formula  symmetry  functional  result
Au₂PdSr₆N  P2₁/c  r²SCAN  field gradient Vzz (N) 1.00 ×10²¹ V/m²; field gradient's asymmetry (N) 0.54; quadrupole coupling size (N) 0.492 MHz; highest NQR line (N) 0.436 MHz
PbNa₂GeCl₆  R3  r²SCAN+rVV10  field gradient Vzz (Pb) -9.06 ×10²¹ V/m²; field gradient's asymmetry (Pb) 0.00; field gradient Vzz (Ge) -4.05 ×10²¹ V/m²; field gradient's asymmetry (Ge) 0.00; quadrupole coupling size (Ge) 19.2 MHz; highest NQR line (Ge) 3.20 MHz
Ga₂In₂Zn  P4/mbm  r²SCAN  field gradient Vzz (Zn) 6.75 ×10²¹ V/m²; field gradient's asymmetry (Zn) 0.00; quadrupole coupling size (Zn) 19.9 MHz; highest NQR line (Zn) 5.97 MHz; field gradient Vzz (In) 4.37 ×10²¹ V/m²; field gradient's asymmetry (In) 0.04
Pt₈LaCaB₂  P6/mmm  r²SCAN  field gradient Vzz (Ca) 2.20 ×10²¹ V/m²; field gradient's asymmetry (Ca) 0.00; quadrupole coupling size (Ca) 2.17 MHz; highest NQR line (Ca) 0.465 MHz; field gradient Vzz (La) 16.1 ×10²¹ V/m²; field gradient's asymmetry (La) 0.00
AcLaTl₂Se₄  P2/m  r²SCAN+rVV10  field gradient Vzz (La) 3.53 ×10²¹ V/m²; field gradient's asymmetry (La) 0.17; quadrupole coupling size (La) 17.6 MHz; highest NQR line (La) 3.76 MHz; field gradient Vzz (Ac) 9.81 ×10²¹ V/m²; field gradient's asymmetry (Ac) 0.29
RhLaSi  Pnma  r²SCAN  field gradient Vzz (Si) -2.42 ×10²¹ V/m²; field gradient's asymmetry (Si) 0.24
copper monobromide-IV  -  r²SCAN+rVV10  field gradient Vzz (Cu) -0.91 ×10²¹ V/m²; field gradient's asymmetry (Cu) 0.00; quadrupole coupling size (Cu) 4.85 MHz; highest NQR line (Cu) 2.42 MHz; field gradient Vzz (Br) 11.2 ×10²¹ V/m²; field gradient's asymmetry (Br) 0.00
C₃₆H₃₄CoN₂O₆  P1̄  r²SCAN+rVV10  field gradient Vzz (N) -6.99 ×10²¹ V/m²; field gradient's asymmetry (N) 0.10; quadrupole coupling size (N) 3.46 MHz; highest NQR line (N) 2.68 MHz; field gradient Vzz (Co) 10.3 ×10²¹ V/m²; field gradient's asymmetry (Co) 0.96
Zn₂PdTa  P4/mmm  r²SCAN  field gradient Vzz (Ta) 20.7 ×10²¹ V/m²; field gradient's asymmetry (Ta) 0.00; quadrupole coupling size (Ta) 1585 MHz; highest NQR line (Ta) 340 MHz; field gradient Vzz (Pd) 2.71 ×10²¹ V/m²; field gradient's asymmetry (Pd) 0.00
V₃BaCs₂F₁₂  C2/m  r²SCAN+U  field gradient Vzz (Cs) -2.63 ×10²¹ V/m²; field gradient's asymmetry (Cs) 0.69; quadrupole coupling size (Cs) 0.218 MHz; highest NQR line (Cs) 0.044 MHz; field gradient Vzz (Ba) -13.1 ×10²¹ V/m²; field gradient's asymmetry (Ba) 0.60
GaScRb₂I₆  R3̄  r²SCAN+rVV10  field gradient Vzz (I) 23.7 ×10²¹ V/m²; field gradient's asymmetry (I) 0.05; quadrupole coupling size (I) 394 MHz; highest NQR line (I) 118 MHz
PtIr₃Sc₂Si₄  P4̄m2  r²SCAN  field gradient Vzz (Sc) 3.06 ×10²¹ V/m²; field gradient's asymmetry (Sc) 0.11; quadrupole coupling size (Sc) 16.3 MHz; highest NQR line (Sc) 3.49 MHz
Ga₂LaKI₆  R3  r²SCAN+rVV10  field gradient Vzz (K) 0.37 ×10²¹ V/m²; field gradient's asymmetry (K) 0.00; quadrupole coupling size (K) 0.536 MHz; highest NQR line (K) 0.268 MHz; field gradient Vzz (La) 0.20 ×10²¹ V/m²; field gradient's asymmetry (La) 0.00
Sc5TiAu4  P4/mmm  r²SCAN  field gradient Vzz (Ti) 1.47 ×10²¹ V/m²; field gradient's asymmetry (Ti) 0.00; quadrupole coupling size (Ti) 8.78 MHz; highest NQR line (Ti) 1.88 MHz
Hf₃GeB  Cmcm  r²SCAN  field gradient Vzz (Ge) 2.15 ×10²¹ V/m²; field gradient's asymmetry (Ge) 0.30; quadrupole coupling size (Ge) 10.2 MHz; highest NQR line (Ge) 1.69 MHz; field gradient Vzz (B) 0.43 ×10²¹ V/m²; field gradient's asymmetry (B) 0.19
CoFe₇  C2/m  r²SCAN  field gradient Vzz (Co) -0.28 ×10²¹ V/m²; field gradient's asymmetry (Co) 0.15; quadrupole coupling size (Co) 2.80 MHz; highest NQR line (Co) 0.599 MHz
CrGeOS  Cm  r²SCAN  field gradient Vzz (Cr) -2.10 ×10²¹ V/m²; field gradient's asymmetry (Cr) 0.40; quadrupole coupling size (Cr) 7.62 MHz; highest NQR line (Cr) 3.91 MHz; field gradient Vzz (Ge) -16.2 ×10²¹ V/m²; field gradient's asymmetry (Ge) 0.59
Na2PdSnF8  P-1  r²SCAN  field gradient Vzz (Na) -0.57 ×10²¹ V/m²; field gradient's asymmetry (Na) 0.68; quadrupole coupling size (Na) 1.44 MHz; highest NQR line (Na) 0.776 MHz; field gradient Vzz (Sn) 14.0 ×10²¹ V/m²; field gradient's asymmetry (Sn) 0.35
barium tartrate  P2₁/c  r²SCAN+rVV10  field gradient Vzz (Ba) 9.34 ×10²¹ V/m²; field gradient's asymmetry (Ba) 0.97; quadrupole coupling size (Ba) 53.3 MHz; highest NQR line (Ba) 30.6 MHz
Ca₅SrS₆  C2/m  r²SCAN  field gradient Vzz (Sr) 0.25 ×10²¹ V/m²; field gradient's asymmetry (Sr) 0.75; quadrupole coupling size (Sr) 1.82 MHz; highest NQR line (Sr) 0.289 MHz
IrNiCa₂N₂  Pmmm  r²SCAN  field gradient Vzz (Ca) 2.31 ×10²¹ V/m²; field gradient's asymmetry (Ca) 0.29; quadrupole coupling size (Ca) 2.28 MHz; highest NQR line (Ca) 0.484 MHz; field gradient Vzz (Ni) -1.22 ×10²¹ V/m²; field gradient's asymmetry (Ni) 0.48
CuSn(BO3)2  P-1  r²SCAN+U  field gradient Vzz (B) 2.76 ×10²¹ V/m²; field gradient's asymmetry (B) 0.11; quadrupole coupling size (B) 2.71 MHz; highest NQR line (B) 1.36 MHz
Zr3Cu2Zn  Fd-3m  r²SCAN  field gradient Vzz (Zr) -7.58 ×10²¹ V/m²; field gradient's asymmetry (Zr) 0.73; quadrupole coupling size (Zr) 32.3 MHz; highest NQR line (Zr) 8.92 MHz; field gradient Vzz (Cu) 0.09 ×10²¹ V/m²; field gradient's asymmetry (Cu) 0.00
Al₃MnSr  Pm3̄m  r²SCAN  field gradient Vzz (Sr) 0.00 ×10²¹ V/m²; field gradient Vzz (Mn) 0.00 ×10²¹ V/m²; field gradient Vzz (Al) -5.73 ×10²¹ V/m²; field gradient's asymmetry (Al) 0.00; quadrupole coupling size (Al) 20.3 MHz; highest NQR line (Al) 6.09 MHz
Fe₂YSr₃O₉  P3̄m1  r²SCAN+U  field gradient Vzz (Y) -3.76 ×10²¹ V/m²; field gradient's asymmetry (Y) 0.00; field gradient Vzz (Fe) 0.71 ×10²¹ V/m²; field gradient's asymmetry (Fe) 0.00
Ta4NiAs  I422  r²SCAN  field gradient Vzz (Ta) -19.3 ×10²¹ V/m²; field gradient's asymmetry (Ta) 1; quadrupole coupling size (Ta) 1482 MHz; highest NQR line (Ta) 284 MHz; field gradient Vzz (Ni) 4.64 ×10²¹ V/m²; field gradient's asymmetry (Ni) 0.00
Zr3Ru3Ge2Si  P-62m  r²SCAN  field gradient Vzz (Si) -1.58 ×10²¹ V/m²; field gradient's asymmetry (Si) 0.00
CsGeVCl6  P312  r²SCAN+U+rVV10  field gradient Vzz (Cs) -7.74 ×10²¹ V/m²; field gradient's asymmetry (Cs) 0.00; quadrupole coupling size (Cs) 0.642 MHz; highest NQR line (Cs) 0.138 MHz; field gradient Vzz (Ge) 1.00 ×10²¹ V/m²; field gradient's asymmetry (Ge) 0.00
CoMgB  P4/nmm  r²SCAN  field gradient Vzz (Mg) -1.15 ×10²¹ V/m²; field gradient's asymmetry (Mg) 0.00; quadrupole coupling size (Mg) 5.55 MHz; highest NQR line (Mg) 1.67 MHz; field gradient Vzz (Co) 2.26 ×10²¹ V/m²; field gradient's asymmetry (Co) 0.00
Pr₆N₃S₄Cl  Pnma  r²SCAN  field gradient Vzz (Cl) 3.45 ×10²¹ V/m²; field gradient's asymmetry (Cl) 0.82; quadrupole coupling size (Cl) 6.83 MHz; highest NQR line (Cl) 3.78 MHz
IrSe₂F  P3m1  r²SCAN+rVV10  field gradient Vzz (F) 23.0 ×10²¹ V/m²; field gradient's asymmetry (F) 0.00
In₃BaGe  I4mm  r²SCAN  field gradient Vzz (Ba) 2.22 ×10²¹ V/m²; field gradient's asymmetry (Ba) 0.00; quadrupole coupling size (Ba) 12.7 MHz; highest NQR line (Ba) 6.35 MHz; field gradient Vzz (Ge) -1.69 ×10²¹ V/m²; field gradient's asymmetry (Ge) 0.00